Q: What does DFT-r2SCAN give for Zr2Zn3Al3 (space group #47)?
A: The modulus of elasticity in shear is 83.1 GPa, the elastic modulus (E) is 199 GPa, the Poisson's ratio ν is 0.20, the mass density is 5.74 g/cm^3, the bulk modulus of elasticity is 111 GPa and the universal anisotropy is 0.04.

Q: What does DFT-r2SCAN give for Ag2ZrS3 (space group #12)?
A: The modulus of elasticity in shear is 10.5 GPa, the elastic modulus (E) is 28.8 GPa, the Poisson's ratio ν is 0.38, the mass density is 5.15 g/cm^3, the bulk modulus of elasticity is 25.6 GPa and the universal anisotropy is 11.

Q: What does DFT-r2SCAN give for LuRhGe (space group #62)?
A: The modulus of elasticity in shear is 65.1 GPa, the elastic modulus (E) is 169 GPa, the Poisson's ratio ν is 0.30, the mass density is 10.9 g/cm^3, the bulk modulus of elasticity is 138 GPa and the universal anisotropy is 0.26.

Q: What does DFT-r2SCAN give for YScGe2O7 (space group #5)?
A: The modulus of elasticity in shear is 47.0 GPa, the elastic modulus (E) is 126 GPa, the Poisson's ratio ν is 0.35, the mass density is 4.51 g/cm^3, the bulk modulus of elasticity is 130 GPa and the universal anisotropy is 2.2.

Task: estimate the DFT-r2SCAN result for Fe2Ni7 (space group P-31m).
Answer: modulus of elasticity in shear 90.2 GPa, elastic modulus (E) 236 GPa, Poisson's ratio ν 0.31, mass density 8.91 g/cm^3, bulk modulus of elasticity 207 GPa and universal anisotropy 1.3

Q: What does DFT-r2SCAN give for Sc5CSe4 (space group #87)?
A: The modulus of elasticity in shear is 54.2 GPa, the elastic modulus (E) is 132 GPa, the Poisson's ratio ν is 0.22, the mass density is 4.81 g/cm^3, the bulk modulus of elasticity is 78.3 GPa and the universal anisotropy is 0.22.

Q: What does DFT-r2SCAN give for LaYSi3 (space group #63)?
A: The modulus of elasticity in shear is 57.6 GPa, the elastic modulus (E) is 143 GPa, the Poisson's ratio ν is 0.24, the mass density is 4.80 g/cm^3, the bulk modulus of elasticity is 90.4 GPa and the universal anisotropy is 0.44.

Task: estimate the DFT-r2SCAN result for Ba4Ti11O26 (space group P1).
Answer: modulus of elasticity in shear 62.3 GPa, elastic modulus (E) 161 GPa, Poisson's ratio ν 0.29, mass density 4.64 g/cm^3, bulk modulus of elasticity 122 GPa and universal anisotropy 0.62

Q: What does DFT-r2SCAN give for Ca3CuIn3Ge2 (space group #189)?
A: The modulus of elasticity in shear is 40.8 GPa, the elastic modulus (E) is 98.7 GPa, the Poisson's ratio ν is 0.21, the mass density is 5.43 g/cm^3, the bulk modulus of elasticity is 56.7 GPa and the universal anisotropy is 0.06.

Task: estimate the DFT-r2SCAN result for Ca2Au3Bi (space group #25).
Answer: modulus of elasticity in shear 21.4 GPa, elastic modulus (E) 57.3 GPa, Poisson's ratio ν 0.34, mass density 10 g/cm^3, bulk modulus of elasticity 53.2 GPa and universal anisotropy 0.71

Q: What does DFT-r2SCAN give for Ba2PtGa (space group P21/m)?
A: The modulus of elasticity in shear is 5.0 GPa, the elastic modulus (E) is 14.3 GPa, the Poisson's ratio ν is 0.43, the mass density is 6.87 g/cm^3, the bulk modulus of elasticity is 32.2 GPa and the universal anisotropy is 11.

Q: What does DFT-r2SCAN give for Hf3Mn2Ni (space group P4/mmm)?
A: The modulus of elasticity in shear is 72.1 GPa, the elastic modulus (E) is 189 GPa, the Poisson's ratio ν is 0.31, the mass density is 12.5 g/cm^3, the bulk modulus of elasticity is 168 GPa and the universal anisotropy is 0.64.